Calculations on the (10-10) facet of YCoGa [P-62m] (slab thickness = 11.9 Å) with DFT (PBEsol) yield a density of states within about 0.2 eV of the Fermi energy of 0.854 states/eV per atom.
Calculations on a neutral Ag-on-As antisite in Ag2ZnAsS4 [I-4] (32-atom cell, from the pure elements) with r2SCAN meta-GGA yield a formation energy of -0.10 eV.
Calculations on a W-for-Sc substitution (WSc) in YSc2InN [P2/m] (1/12 substitution) with r2SCAN meta-GGA yield a lattice parameter a of 4.505 angstrom, a lattice parameter b of 4.427 angstrom, a cell parameter along the c axis of 4.765 angstrom, an average distance from the dopant site to its 2 nearest neighbors of 2.233 angstrom and a ΔV/V (per-atom volumes) of -1.334 %.
Calculations on ZrTiPd [I4mm] with r2SCAN meta-GGA yield a density of states within about 0.4 eV of the Fermi energy of 0.739 states/eV per atom.
Calculations on Y4InSe3 [I4/mmm] with DFT-LDA yield a density of states within about 0.4 eV of the Fermi energy of 0.300 states/eV per atom.
With r2SCAN meta-GGA, we obtain for a Si-for-As substitution (SiAs) (4-fold site) in LaCoNiAs2 [Cmme] (1/12 substitution) a lattice parameter a of 5.940 angstrom, a lattice parameter b of 5.941 angstrom, a cell parameter along the c axis of 9.445 angstrom, an average distance from the dopant site to its 4 nearest neighbors of 2.333 angstrom and a ΔV/V (per-atom volumes) of -0.559 %.
Calculations on a Pb-for-Sb substitution (PbSb) in BaSrAgSb [F-43m] (1/8 substitution) with AM05 (remark: doubtful: it includes the strain energy of another functional's geometry) yield a substitution energy of 0.97 eV.
Calculations on a neutral missing Be atom (VBe) (14-fold site) in Be12Nb [I4/mmm] (52-atom cell, Nb-rich growth conditions) with MACE-MPA-0 (machine-learned potential) yield a formation energy of 1.23 eV.
Calculations on a neutral H vacancy (4-fold site) in ScCoH3 [Cmcm] (40-atom cell) with HSEsol yield a density of states within about 0.4 eV of the Fermi energy of 0.113 states/eV per atom.
Calculations on a Sb-for-Mo substitution (Sb_Mo) (next to 3 S and 3 Se) in ordered MoVS2.5Se1.5 [P1] (1/4 substitution) with r2SCAN+D3(BJ) (remark: doubtful: a missing or small moment may come from starting with too little spin, or none) yield a density of states within about 0.4 eV of the Fermi energy of 0.495 states/eV per atom.
Calculations on a slab cut parallel to the (110) plane of MgTiCuIn (ca. 11 Å thick, outermost indium exchanged for tin) with r2SCAN meta-GGA yield a magnetization M of 0.26 μB per atom.
With r2SCAN+D3(BJ), we obtain for a Cl-for-S substitution (ClS) (site 1 of 8) in HfZr2SnS8 [P3m1] (1/24 substitution) a lattice parameter a of 3.667 angstrom, a cell parameter along the c axis of 23.52 angstrom, an average distance from the dopant site to its 3 nearest neighbors of 2.745 angstrom and a ΔV/V (per-atom volumes) of 0.583 %.
Calculations on an Au-for-Cu substitution (AuCu) (4-fold site) in Ca2Cu3NiAs4 [P-4m2] (1/12 substitution) with r2SCAN meta-GGA yield a density of states within about 0.4 eV of the Fermi energy of 0.416 states/eV per atom.
With DFT (PBEsol), we obtain for Pt5Al [Cmmm] a bulk modulus of 263 GPa.
With r2SCAN meta-GGA, we obtain for In2GaP3 [C2/m] a lattice parameter a of 6.602 angstrom, a lattice parameter b of 11.45 angstrom, a cell parameter along the c axis of 3.774 angstrom, a density ρ of 5.581 g cm⁻³, a mean nearest-neighbour distance of 2.645 angstrom and a mean P–neighbor distance (6 nearest neighbors) of 2.691 angstrom.
With vdW-DF2, we obtain for the (100) facet of NiCu [Pnma] (slab thickness = 10.5 Å) (remark: doubtful) a spin polarization near the Fermi level of -41.24 %.